K2TlIn9Ga6O24 (C2/m, No. 12) was studied in a learned potential, on slabs that it relaxed and DFT didn't, where its area-weighted surface energy of the Wulff shape (MLIP-relaxed slabs, no DFT relaxation) equals 0.71 J m-2, its Wulff area fraction of the main facet family from slabs relaxed with a machine-learning potential but not with DFT equals 54 %, its Wulff shape flatness (MLIP-relaxed slabs, no DFT relaxation) equals 2.31, its elongation of the Wulff polyhedron based on surface slabs relaxed by a machine-learned force field instead of DFT equals 1 and its ECS sphericity from MLFF-relaxed slabs without DFT relaxation equals 0.78.

Within a learned potential, on slabs that it relaxed and DFT didn't, K3IrSn12 (Fm-3) is found to have an area-weighted surface energy of the Wulff shape (MLIP-relaxed slabs, no DFT relaxation) of 0.20 J m-2, a Wulff area fraction of the main facet family from slabs relaxed with a machine-learning potential but not with DFT of 48 %, a Wulff shape flatness (MLIP-relaxed slabs, no DFT relaxation) of 1, an elongation of the Wulff polyhedron based on surface slabs relaxed by a machine-learned force field instead of DFT of 1 and an ECS sphericity from MLFF-relaxed slabs without DFT relaxation of 0.95.

PbNbF7 (Pa-3) was studied in a learned potential, on slabs that it relaxed and DFT didn't, where its area-weighted surface energy of the Wulff shape (MLIP-relaxed slabs, no DFT relaxation) equals 0.34 J m-2, its Wulff area fraction of the main facet family from slabs relaxed with a machine-learning potential but not with DFT equals 96 %, its Wulff shape flatness (MLIP-relaxed slabs, no DFT relaxation) equals 1, its elongation of the Wulff polyhedron based on surface slabs relaxed by a machine-learned force field instead of DFT equals 1 and its ECS sphericity from MLFF-relaxed slabs without DFT relaxation equals 0.92.

RbSbTeSe (R3m, No. 160) was studied in a learned potential, on slabs that it relaxed and DFT didn't, where its area-weighted surface energy of the Wulff shape (MLIP-relaxed slabs, no DFT relaxation) equals 0.26 J m-2, its Wulff area fraction of the main facet family from slabs relaxed with a machine-learning potential but not with DFT equals 69 %, its Wulff shape flatness (MLIP-relaxed slabs, no DFT relaxation) equals 1, its elongation of the Wulff polyhedron based on surface slabs relaxed by a machine-learned force field instead of DFT equals 1.2 and its ECS sphericity from MLFF-relaxed slabs without DFT relaxation equals 0.88.

Within a learned potential, on slabs that it relaxed and DFT didn't, TiTa3S6 (P6322, No. 182) is found to have an area-weighted surface energy of the Wulff shape (MLIP-relaxed slabs, no DFT relaxation) of 1.59 J m-2, a Wulff area fraction of the main facet family from slabs relaxed with a machine-learning potential but not with DFT of 29 %, a Wulff shape flatness (MLIP-relaxed slabs, no DFT relaxation) of 1.33, an elongation of the Wulff polyhedron based on surface slabs relaxed by a machine-learned force field instead of DFT of 1 and an ECS sphericity from MLFF-relaxed slabs without DFT relaxation of 0.95.

Within a learned potential, on slabs that it relaxed and DFT didn't, SrWO4 (Cmc21) is found to have an area-weighted surface energy of the Wulff shape (MLIP-relaxed slabs, no DFT relaxation) of 0.73 J m-2, a Wulff area fraction of the main facet family from slabs relaxed with a machine-learning potential but not with DFT of 52 %, a Wulff shape flatness (MLIP-relaxed slabs, no DFT relaxation) of 1.47, an elongation of the Wulff polyhedron based on surface slabs relaxed by a machine-learned force field instead of DFT of 1.69 and an ECS sphericity from MLFF-relaxed slabs without DFT relaxation of 0.83.

RbCu9Sn4 (R-3m, No. 166) was studied in a learned potential, on slabs that it relaxed and DFT didn't, where its area-weighted surface energy of the Wulff shape (MLIP-relaxed slabs, no DFT relaxation) equals 0.70 J m-2, its Wulff area fraction of the main facet family from slabs relaxed with a machine-learning potential but not with DFT equals 42 %, its Wulff shape flatness (MLIP-relaxed slabs, no DFT relaxation) equals 1.73, its elongation of the Wulff polyhedron based on surface slabs relaxed by a machine-learned force field instead of DFT equals 1 and its ECS sphericity from MLFF-relaxed slabs without DFT relaxation equals 0.87.

CaMnC (P4/mmm, No. 123) was studied in a learned potential, on slabs that it relaxed and DFT didn't, where its area-weighted surface energy of the Wulff shape (MLIP-relaxed slabs, no DFT relaxation) equals 1.02 J m-2, its Wulff area fraction of the main facet family from slabs relaxed with a machine-learning potential but not with DFT equals 34 %, its Wulff shape flatness (MLIP-relaxed slabs, no DFT relaxation) equals 1, its elongation of the Wulff polyhedron based on surface slabs relaxed by a machine-learned force field instead of DFT equals 1.41 and its ECS sphericity from MLFF-relaxed slabs without DFT relaxation equals 0.94.

Within a learned potential, on slabs that it relaxed and DFT didn't, Ge9O17 (P21, No. 4) is found to have an area-weighted surface energy of the Wulff shape (MLIP-relaxed slabs, no DFT relaxation) of 0.87 J m-2, a Wulff area fraction of the main facet family from slabs relaxed with a machine-learning potential but not with DFT of 53 %, a Wulff shape flatness (MLIP-relaxed slabs, no DFT relaxation) of 2.35, an elongation of the Wulff polyhedron based on surface slabs relaxed by a machine-learned force field instead of DFT of 1.11 and an ECS sphericity from MLFF-relaxed slabs without DFT relaxation of 0.77.

Within a learned potential, on slabs that it relaxed and DFT didn't, Na2ZnSiTe4 (I-42m, No. 121) (face: (0 0 1)) is found to have an area-weighted surface energy of the Wulff shape (MLIP-relaxed slabs, no DFT relaxation) of 0.27 J m-2, a Wulff area fraction of the main facet family from slabs relaxed with a machine-learning potential but not with DFT of 56 %, a Wulff shape flatness (MLIP-relaxed slabs, no DFT relaxation) of 1.18, an elongation of the Wulff polyhedron based on surface slabs relaxed by a machine-learned force field instead of DFT of 1, an ECS sphericity from MLFF-relaxed slabs without DFT relaxation of 0.90 and an area fraction of {001} facets in the Wulff shape (MLIP-relaxed slabs, no DFT relaxation) of 25 %.

Na2SrGeSb2(PO4)6 (C2/c, No. 15) was studied in a learned potential, on slabs that it relaxed and DFT didn't, where its area-weighted surface energy of the Wulff shape (MLIP-relaxed slabs, no DFT relaxation) equals 0.81 J m-2, its Wulff area fraction of the main facet family from slabs relaxed with a machine-learning potential but not with DFT equals 40 %, its Wulff shape flatness (MLIP-relaxed slabs, no DFT relaxation) equals 1.99, its elongation of the Wulff polyhedron based on surface slabs relaxed by a machine-learned force field instead of DFT equals 1.21 and its ECS sphericity from MLFF-relaxed slabs without DFT relaxation equals 0.80.

Within a learned potential, on slabs that it relaxed and DFT didn't, Fe4B6O13 (I-42m, No. 121) is found to have an area-weighted surface energy of the Wulff shape (MLIP-relaxed slabs, no DFT relaxation) of 1.28 J m-2, a Wulff area fraction of the main facet family from slabs relaxed with a machine-learning potential but not with DFT of 35 %, a Wulff shape flatness (MLIP-relaxed slabs, no DFT relaxation) of 1.02, an elongation of the Wulff polyhedron based on surface slabs relaxed by a machine-learned force field instead of DFT of 1 and an ECS sphericity from MLFF-relaxed slabs without DFT relaxation of 0.98.

Within a learned potential, on slabs that it relaxed and DFT didn't, Cs4Co2W2N7 (P-1) is found to have an area-weighted surface energy of the Wulff shape (MLIP-relaxed slabs, no DFT relaxation) of 0.29 J m-2, a Wulff area fraction of the main facet family from slabs relaxed with a machine-learning potential but not with DFT of 70 %, a Wulff shape flatness (MLIP-relaxed slabs, no DFT relaxation) of 4.38, an elongation of the Wulff polyhedron based on surface slabs relaxed by a machine-learned force field instead of DFT of 1.02 and an ECS sphericity from MLFF-relaxed slabs without DFT relaxation of 0.63.

Fe4AlSb2 (I4/mcm) was studied in a learned potential, on slabs that it relaxed and DFT didn't, where its area-weighted surface energy of the Wulff shape (MLIP-relaxed slabs, no DFT relaxation) equals 1.14 J m-2, its Wulff area fraction of the main facet family from slabs relaxed with a machine-learning potential but not with DFT equals 32 %, its Wulff shape flatness (MLIP-relaxed slabs, no DFT relaxation) equals 1, its elongation of the Wulff polyhedron based on surface slabs relaxed by a machine-learned force field instead of DFT equals 1 and its ECS sphericity from MLFF-relaxed slabs without DFT relaxation equals 0.96.

Ba3Hf2O7 (I4/mmm, No. 139) was studied in a learned potential, on slabs that it relaxed and DFT didn't, where its area-weighted surface energy of the Wulff shape (MLIP-relaxed slabs, no DFT relaxation) equals 1.02 J m-2, its Wulff area fraction of the main facet family from slabs relaxed with a machine-learning potential but not with DFT equals 46 %, its Wulff shape flatness (MLIP-relaxed slabs, no DFT relaxation) equals 1.69, its elongation of the Wulff polyhedron based on surface slabs relaxed by a machine-learned force field instead of DFT equals 1 and its ECS sphericity from MLFF-relaxed slabs without DFT relaxation equals 0.84.

Hf6Sb2N (P21212, No. 18) was studied in a learned potential, on slabs that it relaxed and DFT didn't, where its area-weighted surface energy of the Wulff shape (MLIP-relaxed slabs, no DFT relaxation) equals 1.06 J m-2, its Wulff area fraction of the main facet family from slabs relaxed with a machine-learning potential but not with DFT equals 59 %, its Wulff shape flatness (MLIP-relaxed slabs, no DFT relaxation) equals 2.79, its elongation of the Wulff polyhedron based on surface slabs relaxed by a machine-learned force field instead of DFT equals 1.01 and its ECS sphericity from MLFF-relaxed slabs without DFT relaxation equals 0.75.

HfMo2O8 (P63/m, No. 176) was studied in a learned potential, on slabs that it relaxed and DFT didn't, where its area-weighted surface energy of the Wulff shape (MLIP-relaxed slabs, no DFT relaxation) equals 0.49 J m-2, its Wulff area fraction of the main facet family from slabs relaxed with a machine-learning potential but not with DFT equals 69 %, its Wulff shape flatness (MLIP-relaxed slabs, no DFT relaxation) equals 1, its elongation of the Wulff polyhedron based on surface slabs relaxed by a machine-learned force field instead of DFT equals 1.83 and its ECS sphericity from MLFF-relaxed slabs without DFT relaxation equals 0.88.

Within a learned potential, on slabs that it relaxed and DFT didn't, RuOF2 (C2/c, No. 15) is found to have an area-weighted surface energy of the Wulff shape (MLIP-relaxed slabs, no DFT relaxation) of 1.12 J m-2, a Wulff area fraction of the main facet family from slabs relaxed with a machine-learning potential but not with DFT of 23 %, a Wulff shape flatness (MLIP-relaxed slabs, no DFT relaxation) of 1.09, an elongation of the Wulff polyhedron based on surface slabs relaxed by a machine-learned force field instead of DFT of 1.1 and an ECS sphericity from MLFF-relaxed slabs without DFT relaxation of 0.96.

Within a learned potential, on slabs that it relaxed and DFT didn't, Sr5Pt4Sb4Cl2 (R-3m, No. 166) is found to have an area-weighted surface energy of the Wulff shape (MLIP-relaxed slabs, no DFT relaxation) of 0.32 J m-2, a Wulff area fraction of the main facet family from slabs relaxed with a machine-learning potential but not with DFT of 75 %, a Wulff shape flatness (MLIP-relaxed slabs, no DFT relaxation) of 5.61, an elongation of the Wulff polyhedron based on surface slabs relaxed by a machine-learned force field instead of DFT of 1 and an ECS sphericity from MLFF-relaxed slabs without DFT relaxation of 0.58.

Within a learned potential, on slabs that it relaxed and DFT didn't, CsIr3O6 (P63/m, No. 176) is found to have an area-weighted surface energy of the Wulff shape (MLIP-relaxed slabs, no DFT relaxation) of 0.71 J m-2, a Wulff area fraction of the main facet family from slabs relaxed with a machine-learning potential but not with DFT of 56 %, a Wulff shape flatness (MLIP-relaxed slabs, no DFT relaxation) of 2.95, an elongation of the Wulff polyhedron based on surface slabs relaxed by a machine-learned force field instead of DFT of 1 and an ECS sphericity from MLFF-relaxed slabs without DFT relaxation of 0.77.

BaCd2WN4 (I-42m, No. 121) (face: (0 0 1)) was studied in a learned potential, on slabs that it relaxed and DFT didn't, where its area-weighted surface energy of the Wulff shape (MLIP-relaxed slabs, no DFT relaxation) equals 1.14 J m-2, its Wulff area fraction of the main facet family from slabs relaxed with a machine-learning potential but not with DFT equals 86 %, its Wulff shape flatness (MLIP-relaxed slabs, no DFT relaxation) equals 1.14, its elongation of the Wulff polyhedron based on surface slabs relaxed by a machine-learned force field instead of DFT equals 1, its ECS sphericity from MLFF-relaxed slabs without DFT relaxation equals 0.89 and its area fraction of {001} facets in the Wulff shape (MLIP-relaxed slabs, no DFT relaxation) equals 7 %.

Within a learned potential, on slabs that it relaxed and DFT didn't, Sc3B2C3 (Cmmm, No. 65) is found to have an area-weighted surface energy of the Wulff shape (MLIP-relaxed slabs, no DFT relaxation) of 1.03 J m-2, a Wulff area fraction of the main facet family from slabs relaxed with a machine-learning potential but not with DFT of 95 %, a Wulff shape flatness (MLIP-relaxed slabs, no DFT relaxation) of 1.04, an elongation of the Wulff polyhedron based on surface slabs relaxed by a machine-learned force field instead of DFT of 1.46 and an ECS sphericity from MLFF-relaxed slabs without DFT relaxation of 0.84.

Within a learned potential, on slabs that it relaxed and DFT didn't, Sb2Te3 (Pmma, No. 51) is found to have an area-weighted surface energy of the Wulff shape (MLIP-relaxed slabs, no DFT relaxation) of 0.32 J m-2, a Wulff area fraction of the main facet family from slabs relaxed with a machine-learning potential but not with DFT of 31 %, a Wulff shape flatness (MLIP-relaxed slabs, no DFT relaxation) of 1.33, an elongation of the Wulff polyhedron based on surface slabs relaxed by a machine-learned force field instead of DFT of 1.55 and an ECS sphericity from MLFF-relaxed slabs without DFT relaxation of 0.89.

ordered Sn0.5Ge0.5Te (Pmc21, No. 26) was studied in a learned potential, on slabs that it relaxed and DFT didn't, where its area-weighted surface energy of the Wulff shape (MLIP-relaxed slabs, no DFT relaxation) equals 0.37 J m-2, its Wulff area fraction of the main facet family from slabs relaxed with a machine-learning potential but not with DFT equals 48 %, its Wulff shape flatness (MLIP-relaxed slabs, no DFT relaxation) equals 1.06, its elongation of the Wulff polyhedron based on surface slabs relaxed by a machine-learned force field instead of DFT equals 1.15 and its ECS sphericity from MLFF-relaxed slabs without DFT relaxation equals 0.87.

Within a learned potential, on slabs that it relaxed and DFT didn't, RbGa6Ge (R-3m) is found to have an area-weighted surface energy of the Wulff shape (MLIP-relaxed slabs, no DFT relaxation) of 0.43 J m-2, a Wulff area fraction of the main facet family from slabs relaxed with a machine-learning potential but not with DFT of 35 %, a Wulff shape flatness (MLIP-relaxed slabs, no DFT relaxation) of 1.59, an elongation of the Wulff polyhedron based on surface slabs relaxed by a machine-learned force field instead of DFT of 1 and an ECS sphericity from MLFF-relaxed slabs without DFT relaxation of 0.89.

Within a learned potential, on slabs that it relaxed and DFT didn't, Eu2B2O5 (P-1, No. 2) is found to have an area-weighted surface energy of the Wulff shape (MLIP-relaxed slabs, no DFT relaxation) of 0.68 J m-2, a Wulff area fraction of the main facet family from slabs relaxed with a machine-learning potential but not with DFT of 37 %, a Wulff shape flatness (MLIP-relaxed slabs, no DFT relaxation) of 1.45, an elongation of the Wulff polyhedron based on surface slabs relaxed by a machine-learned force field instead of DFT of 1.13 and an ECS sphericity from MLFF-relaxed slabs without DFT relaxation of 0.84.

ordered Na0.5Li0.5La3Co2ZnB2 (P4mm, No. 99) was studied in a learned potential, on slabs that it relaxed and DFT didn't, where its area-weighted surface energy of the Wulff shape (MLIP-relaxed slabs, no DFT relaxation) equals 0.62 J m-2, its Wulff area fraction of the main facet family from slabs relaxed with a machine-learning potential but not with DFT equals 68 %, its Wulff shape flatness (MLIP-relaxed slabs, no DFT relaxation) equals 4.18, its elongation of the Wulff polyhedron based on surface slabs relaxed by a machine-learned force field instead of DFT equals 1 and its ECS sphericity from MLFF-relaxed slabs without DFT relaxation equals 0.67.

Within a learned potential, on slabs that it relaxed and DFT didn't, CaIn2O4 (Fd-3m, No. 227) is found to have an area-weighted surface energy of the Wulff shape (MLIP-relaxed slabs, no DFT relaxation) of 1.27 J m-2, a Wulff area fraction of the main facet family from slabs relaxed with a machine-learning potential but not with DFT of 72 %, a Wulff shape flatness (MLIP-relaxed slabs, no DFT relaxation) of 1, an elongation of the Wulff polyhedron based on surface slabs relaxed by a machine-learned force field instead of DFT of 1 and an ECS sphericity from MLFF-relaxed slabs without DFT relaxation of 0.89.

TaRu3 (Pm-3m) was studied in a learned potential, on slabs that it relaxed and DFT didn't, where its area-weighted surface energy of the Wulff shape (MLIP-relaxed slabs, no DFT relaxation) equals 3.20 J m-2, its Wulff area fraction of the main facet family from slabs relaxed with a machine-learning potential but not with DFT equals 50 %, its Wulff shape flatness (MLIP-relaxed slabs, no DFT relaxation) equals 1, its elongation of the Wulff polyhedron based on surface slabs relaxed by a machine-learned force field instead of DFT equals 1 and its ECS sphericity from MLFF-relaxed slabs without DFT relaxation equals 0.96.

Ge4Re3Te3 (Im-3m, No. 229) was studied in a learned potential, on slabs that it relaxed and DFT didn't, where its area-weighted surface energy of the Wulff shape (MLIP-relaxed slabs, no DFT relaxation) equals 1.24 J m-2, its Wulff area fraction of the main facet family from slabs relaxed with a machine-learning potential but not with DFT equals 90 %, its Wulff shape flatness (MLIP-relaxed slabs, no DFT relaxation) equals 1, its elongation of the Wulff polyhedron based on surface slabs relaxed by a machine-learned force field instead of DFT equals 1 and its ECS sphericity from MLFF-relaxed slabs without DFT relaxation equals 0.96.

Sr3IrO6 (P-31c, No. 163) was studied in a learned potential, on slabs that it relaxed and DFT didn't, where its area-weighted surface energy of the Wulff shape (MLIP-relaxed slabs, no DFT relaxation) equals 0.94 J m-2, its Wulff area fraction of the main facet family from slabs relaxed with a machine-learning potential but not with DFT equals 43 %, its Wulff shape flatness (MLIP-relaxed slabs, no DFT relaxation) equals 1, its elongation of the Wulff polyhedron based on surface slabs relaxed by a machine-learned force field instead of DFT equals 1.11 and its ECS sphericity from MLFF-relaxed slabs without DFT relaxation equals 0.94.

Within a learned potential, on slabs that it relaxed and DFT didn't, NdRuSiF (P4/nmm, No. 129) (face: (0 0 1)) is found to have an area-weighted surface energy of the Wulff shape (MLIP-relaxed slabs, no DFT relaxation) of 1.46 J m-2, a Wulff area fraction of the main facet family from slabs relaxed with a machine-learning potential but not with DFT of 25 %, a Wulff shape flatness (MLIP-relaxed slabs, no DFT relaxation) of 1.7, an elongation of the Wulff polyhedron based on surface slabs relaxed by a machine-learned force field instead of DFT of 1, an ECS sphericity from MLFF-relaxed slabs without DFT relaxation of 0.91 and an area fraction of {001} facets in the Wulff shape (MLIP-relaxed slabs, no DFT relaxation) of 25 %.